First-principles data

GGA-PBEsol gives AlTl3Ca2 in Cm, monoclinic (remark: without LO-TO splitting) a highest optical phonon frequency at Γ of 239 1/cm.